DFT results

ordered Zr0.5Ti0.5FeIrGa (P-4m2, tetragonal), P-4m2-ordered, unlike-pair fraction 67% by PET-OMat-S (machine-learned potential) -> average volume per atom 14.3 Å3/atom